## monoclinic zirconium oxide, pair made of a Ca dopant on a Zr site and an O-site vacancy (Ca_Zr–V_O), ground-state structure at each charge state q
DD-r2SCAN results
remark: not checked against measurements
relaxation volume (charge -1, Fermi level at the valence band top): 6.8 Å³
relaxation volume (charge -1, Fermi level at the conduction band bottom): 6.5 Å³

## pseudomorphic Al0.25Ga0.75N on GaN(0001), N vacancy with added H (charge 0; 0.9 Å into the GaN from the interface at the Ga face (0001) of GaN; nearest its centre are H at 0.0 Å, Ga at 1.7 Å and Ga at 1.7 Å) in a stack
PBEsol on HSE06 geometries results
remark: atoms' shifts narrowly missed their lab check; one small model of the interface; the alloy is an ordered stand-in
initial-state Ga 2p binding-energy shift caused by the defect (mean over 2 atoms 1.7 Å from the defect's centre): 0.49 eV
initial-state N 1s binding-energy shift caused by the defect (mean over 4 atoms 2.6 Å from the defect's centre): 0.06 eV
initial-state Ga 2p binding-energy shift caused by the defect (mean over 2 atoms 2.7 Å from the defect's centre): 0.05 eV
initial-state Ga 2p binding-energy shift caused by the defect (mean over 2 atoms 2.8 Å from the defect's centre): 0.04 eV
initial-state N 1s binding-energy shift caused by the defect (one atom 3.2 Å from the defect's centre): 0.14 eV
initial-state N 1s binding-energy shift caused by the defect (one atom 3.3 Å from the defect's centre): 0.27 eV

## the reaction Ir(EtCp)(chd)* → Ir(chd)* + (EtCp)* on Ir(211) precovered with 7.7 NH per nm², 1.82 nm² cell, chd: 1,3-cyclohexadiene
harmonic transition-state theory on r2SCAN+rVV10//rev-vdW-DF2 results
remark: the same calculation in rev-vdW-DF2 missed its lab check on clean surfaces' barriers; may be too fast, as any rise to the separated fragments isn't counted
log10 of the reaction probability per collision from the gas (300 °C, if the layer doesn't block it): 0.0

## F-exchanged Si(100)-(2×1):Br (one Br per dimer atom) with 0.8 Br per nm² converted to F, 1.18 nm² slab cell
r2SCAN+rVV10 results
remark: this method missed its lab check on level shifts
highest occupied level of the slab's upper half (relative to vacuum): -6.00 eV
lowest unoccupied level of the slab's upper half (relative to vacuum): -4.74 eV

## amorphous In-Ga-Zn oxide (In:Ga:Zn = 2:1:3), Zn atom (bonded to 4 O; 3.27 Å from the defect) at an O vacancy holding one H (charge -1; as H on metal; the missing O was bonded to 2 In and 2 Zn; nearest metals Zn at 1.8 Å, Zn at 1.9 Å, In at 2.4 Å, In at 3.1 Å and Zn at 3.5 Å)
r2SCAN meta-GGA results
remark: not checked against measurements; a learned potential made the glass; the structure isn't a minimum in HSE06; it may ionize in a larger cell; metals trap two of the electrons, and in HSE06 such forms are almost never as stable as charge +1; without the cell's charged background, about 0.2 eV higher per unit of positive charge; with the core hole its sign may differ
initial-state Zn 1s binding-energy shift (relative to its element's mean in the defect-free film): -0.24 eV
initial-state Zn 1s binding-energy shift (relative to the same atom without the defect): -0.17 eV

## Al3YN4 (space group Cm), Pd dopant on an Al site (Pd_Al), chemically ordered alloy, 2a site, 4 N neighbors, mean bond length 1.95 Å
G0W0@r2SCAN + r2SCAN relaxation energies results
remark: less sure for a partly filled d or f shell; the host's gap may be too narrow; not converged with the cell's size; not checked against measurements
transition level above valence band (-2/-3): 3.34 eV

## regular Si atom (as a self-trapping site) near the interface of SiO2 on Si3N4, 2.4 Å from interface 1 in a-Si3N4, coordinated by 4 N
HSE06 hybrid DFT results
remark: one site in one model; this method missed its lab check
isotropic Si-29 hyperfine coupling of the atom with the most spin (charge state -1): -1051.6 MHz

## aqueous SiF3-OSiH3 + HF2⁻ reaction (Si–O cleavage, SiO2 cluster model), no extra explicit H2O, [etchant] = 1 M, associative mechanism
ωB97M-V/C-PCM//B3LYP-D4 results
remark: this method missed its lab check; no saddle was found, so a constrained structure stands in for it; with so few waters the separated reactants lie too high, so the etchant seems too reactive
Gibbs energy of the first transition state relative to the separated reactants (Si-F forms, 25 °C): 19.5 kJ/mol